## C₁₄H₁₅BrN₂O (space group P2₁, monoclinic)
r2SCAN+rVV10 results
elastic modulus c44: 8.4 GPa
elastic modulus c55: 4.0 GPa
elastic modulus c66: 2.9 GPa
elastic modulus c15: 0.6 GPa
elastic modulus c25: 0.6 GPa
elastic modulus c35: -0.5 GPa

## K₂InBiO (space group P2₁/m, monoclinic)
r2SCAN+rVV10 results
energy above the hull (EAH): 70 meV per atom
cohesive energy per atom: 2.95 eV/atom
density ρ: 4.69 g cm⁻³
formation enthalpy with spin-orbit coupling: -0.970 eV/atom

## Sc₃Ta₂WC₆ (space group C2/m, monoclinic)
r²SCAN results
EFG tensor eigenvalue Vzz for Ta: -11.5 ×10²¹ V/m²
quadrupole asymmetry parameter for tantalum: 0.00
Ta quadrupolar coupling constant CQ (absolute value): 880 MHz
highest NQR transition frequency for Ta: 189 MHz
EFG tensor eigenvalue Vzz for W: -8.87 ×10²¹ V/m²
quadrupole asymmetry parameter for tungsten: 0.03

## Sc3Ta2NbC6 (space group C2/m)
r²SCAN results
shear modulus G: 184 GPa
Young's modulus (Y): 440 GPa
transverse contraction ratio: 0.20
density ρ: 7.81 g cm⁻³
hydrostatic bulk modulus: 241 GPa
AU: 0.03